Computed values

orthorhombic ZnSiN2, Mn-on-Si substitution (Mn_Si), substitution level 1/8 by HLE16 -> net spin moment of the cell 3 μB, largest spin moment on one atom 3.382 μB
ordered GaP0.25As0.625Sb0.125 (space group Pm), Si-on-Ga substitution (Si_Ga) (site 5 of 8), substitution level 1/16 by PET-MAD-S 1.6 (machine-learned potential) -> substitution energy 0.9 eV